Simulation summary

According to r2SCAN+rVV10, a (001)-oriented surface of BiAsN [Cm, monoclinic] (N-terminated, with N, Bi and As beneath, from the bulk band edges) has a valence band maximum below the vacuum level of 3.68 eV. At the r2SCAN+rVV10 level, a (001)-oriented surface of InCs$_{3}$P$_{2}$ [P$\bar{1}$, triclinic] (Cs-terminated, with Cs and P beneath, from the bulk band edges) shows a valence band maximum below the vacuum level of 1.94 eV. According to HSE06, a (0001)-oriented surface of rhombohedral AlLiK$_{2}$F$_{6}$ [R$\bar{3}$m, rhombohedral] (terminated by half a plane of Li, with K beneath, from the bulk band edges) has a valence band maximum below the vacuum level of 8.41 eV. At the r2SCAN level, the (110) surface of HgP2 [Pna21] (ending in Hg over HgP2, from the bulk band edges) shows a valence band maximum below the vacuum level of 4.95 eV. At the r2SCAN level, a (0001)-oriented surface of VAg$_{6}$F$_{12}$ [R$\bar{3}$, rhombohedral] (terminated by 3 F, with 3 F and 3 Ag beneath, from the bulk band edges) shows a valence band maximum below the vacuum level of 6.37 eV. According to r2SCAN, a (110)-oriented surface of MnZn$_{3}$Se$_{4}$ [I$\bar{4}$2m, tetragonal] (Zn$_{2}$Se$_{2}$-terminated, with ZnMnSe$_{2}$ beneath, from the bulk band edges) has a valence band maximum below the vacuum level of 5.87 eV. According to r2SCAN, the (10-1) surface of Ir3Si5 [P21/c] (ending in 4 Si over Ir, from the bulk band edges) has a valence band maximum below the vacuum level of 5.06 eV. According to HSE06, a (001)-oriented surface of PrP$_{3}$O$_{9}$ (praseodymium metaphosphate) [C222$_{1}$, orthorhombic] (terminated by half a plane of O, with O and PO$_{3}$ beneath, from the bulk band edges) (remark: 4f levels left out) has a valence band maximum below the vacuum level of 8.70 eV. At the r2SCAN+U level, a (100)-oriented surface of Sn$_{2}$CoO$_{5}$ [Cmcm, orthorhombic] (terminated by half a plane of Sn2CoO5, with Sn2CoO5 beneath, from the bulk band edges) shows a valence band maximum below the vacuum level of 5.84 eV. At the HSE06 level, a (101)-oriented surface of Bi$_{2}$O$_{2}$S (bismuth oxysulfide) [I4/mmm, tetragonal] (Bi-terminated, with O beneath, from the bulk band edges) shows a valence band maximum below the vacuum level of 4.75 eV. At the HSE06 level, the (101) surface of SrMn2As2 [I4/mmm] (ending in As over Mn, from the bulk band edges) shows a valence band maximum below the vacuum level of 5.03 eV. According to HSE06, the (010) surface of Sr2GeSe2S2 [Ama2] (ending in S over 2 Se, Ge, Sr, S and 2 Sr, from the bulk band edges) has a valence band maximum below the vacuum level of 8.43 eV.